Computed values

gas-phase reaction Zn(OtBu)2 + NH3 → Zn(NH2)(OtBu) + tBuOH
functional: transition-state theory on CCSD(T)//PBE0-D3(BJ)
remark: not checked against measurements; the saddle lies below the separated products; the reactants first form a complex; the barrier from the reactants' complex may be much higher
log10 of the reaction frequency per molecule (s⁻¹) in 100 Pa of co-reactant at 200 °C: 2.4
log10 of the reaction frequency per molecule (s⁻¹) in 100 Pa of co-reactant at 300 °C: 2.4
log10 of the reaction frequency per molecule (s⁻¹) in 100 Pa of co-reactant at 400 °C: 2.3

gas-phase reaction SiH3(NiPr2) + H2O → SiH2(NiPr2)(OH) + H2
functional: transition-state theory on ωB97M(2)//PBE0-D3(BJ)
remark: not checked against measurements; the barrier from the reactants' complex may be much higher
log10 of the reaction frequency per molecule (s⁻¹) in 100 Pa of co-reactant at 200 °C: -13.8
log10 of the reaction frequency per molecule (s⁻¹) in 100 Pa of co-reactant at 300 °C: -11.1
log10 of the reaction frequency per molecule (s⁻¹) in 100 Pa of co-reactant at 400 °C: -9.2